Simulation summary

1. Sr2CaPN (P4/mmm), electrons: HSE06+SOC Seebeck coefficient at 600 K (doping 1e+18 per cm³) -411 μV/K, Seebeck coefficient at 600 K (doping 1e+19 per cm³) -222 μV/K, Seebeck coefficient at 600 K (doping 1e+20 per cm³) -88 μV/K
2. rhombohedral molybdenum oxide MoO₃ (R3c), hole-type charge carriers: HSE06+SOC Seebeck coefficient at 600 K (doping 1e+18 per cm³) 849 μV/K, Seebeck coefficient at 600 K (doping 1e+19 per cm³) 650 μV/K, Seebeck coefficient at 600 K (doping 1e+20 per cm³) 452 μV/K, Seebeck coefficient at 600 K (doping 1e+21 per cm³) 257 μV/K
3. orthorhombic SnHgCu₂Te₂S₂ (Fmm2), electrons as charge carriers: HSE06+SOC Seebeck coefficient at 600 K (doping 1e+18 per cm³) -204 μV/K, Seebeck coefficient at 600 K (doping 1e+19 per cm³) -210 μV/K, Seebeck coefficient at 600 K (doping 1e+20 per cm³) -84 μV/K
4. hexagonal Ba₃Sb₂P (P6̄2m), electrons as charge carriers: r²SCAN+SOC (remark: The undoped crystal's own electrons and holes change the coefficient by 10 μV/K or more up to 10¹⁸ per cm³ at 600 K and up to 10¹⁹ at 900 K, and the second set's often at heavier doping and lower temperature too. Those values hang on the gap, and on giving electrons and holes the same relaxation time. r2SCAN usually makes a gap too narrow. HSE06 gives these bands a gap of 0.62 eV) Seebeck coefficient at 600 K (doping 1e+18 per cm³) -406 μV/K, Seebeck coefficient at 600 K (doping 1e+19 per cm³) -371 μV/K, Seebeck coefficient at 600 K (doping 1e+20 per cm³) -197 μV/K, Seebeck coefficient at 600 K (doping 1e+21 per cm³) -48 μV/K
5. hexagonal KZnCO₃F (P6̄c2), electrons as charge carriers: r²SCAN+SOC Seebeck coefficient at 600 K (doping 1e+18 per cm³) -515 μV/K, Seebeck coefficient at 600 K (doping 1e+19 per cm³) -319 μV/K, Seebeck coefficient at 600 K (doping 1e+20 per cm³) -140 μV/K
6. hexagonal barium titanium selenide BaTiSe₃ (P6₃/mmc), electrons as charge carriers: r²SCAN+SOC (remark: The undoped crystal's own electrons and holes change the coefficient by 10 μV/K or more up to 10²⁰ per cm³ at 300 K, up to 10²¹ at 600 K and up to 10²¹ at 900 K, and the second set's often at heavier doping and lower temperature too. Those values, of which some even have their sign reversed, hang on the overlap, and on giving electrons and holes the same relaxation time. r2SCAN can close a real gap. HSE06 gives these bands no gap) Seebeck coefficient at 600 K (doping 1e+18 per cm³) -14 μV/K, Seebeck coefficient at 600 K (doping 1e+19 per cm³) -14 μV/K, Seebeck coefficient at 600 K (doping 1e+20 per cm³) -19 μV/K, Seebeck coefficient at 600 K (doping 1e+21 per cm³) -23 μV/K
7. orthorhombic strontium scandium aluminum selenide Sr₂ScAlSe₅ (Cmc2₁), hole-type charge carriers: HSE06+SOC Seebeck coefficient at 600 K (doping 1e+18 per cm³) 600 μV/K, Seebeck coefficient at 600 K (doping 1e+19 per cm³) 404 μV/K, Seebeck coefficient at 600 K (doping 1e+20 per cm³) 218 μV/K, Seebeck coefficient at 600 K (doping 1e+21 per cm³) 72 μV/K
8. triclinic BeLiBO₃ (P1̄), hole-type charge carriers: HSE06+SOC (remark: The holes are so heavy that they may hop rather than move in bands, which the calculation assumes) Seebeck coefficient at 600 K (doping 1e+18 per cm³) 845 μV/K, Seebeck coefficient at 600 K (doping 1e+19 per cm³) 647 μV/K, Seebeck coefficient at 600 K (doping 1e+20 per cm³) 449 μV/K, Seebeck coefficient at 600 K (doping 1e+21 per cm³) 250 μV/K
9. Na3B3O4(OH)4 (Cc), electrons: r²SCAN+SOC Seebeck coefficient at 600 K (doping 1e+18 per cm³) -507 μV/K, Seebeck coefficient at 600 K (doping 1e+19 per cm³) -311 μV/K, Seebeck coefficient at 600 K (doping 1e+20 per cm³) -134 μV/K
10. orthorhombic barium lanthanum aluminum oxide BaLaAlO₄ (P2₁2₁2₁), electrons as charge carriers: HSE06+SOC Seebeck coefficient at 600 K (doping 1e+18 per cm³) -709 μV/K, Seebeck coefficient at 600 K (doping 1e+19 per cm³) -511 μV/K, Seebeck coefficient at 600 K (doping 1e+20 per cm³) -314 μV/K, Seebeck coefficient at 600 K (doping 1e+21 per cm³) -135 μV/K
11. monoclinic zirconium nickel palladium antimonide Zr₃Ni₂Pd₂Sb₄ (Pm), electrons as charge carriers: r²SCAN+SOC (remark: The undoped crystal's own electrons and holes change the coefficient by 10 μV/K or more up to 10²¹ per cm³ at 300 K, up to 10²¹ at 600 K and up to 10²¹ at 900 K, and the second set's often at heavier doping and lower temperature too. Those values hang on the overlap, and on giving electrons and holes the same relaxation time. HSE06 gives these bands no gap) Seebeck coefficient at 600 K (doping 1e+18 per cm³) -30 μV/K, Seebeck coefficient at 600 K (doping 1e+19 per cm³) -30 μV/K, Seebeck coefficient at 600 K (doping 1e+20 per cm³) -32 μV/K, Seebeck coefficient at 600 K (doping 1e+21 per cm³) -37 μV/K
12. orthorhombic BeGeAsP (I2₁2₁2₁), electrons as charge carriers: HSE06+SOC Seebeck coefficient at 600 K (doping 1e+18 per cm³) -549 μV/K, Seebeck coefficient at 600 K (doping 1e+19 per cm³) -354 μV/K, Seebeck coefficient at 600 K (doping 1e+20 per cm³) -180 μV/K, Seebeck coefficient at 600 K (doping 1e+21 per cm³) -73 μV/K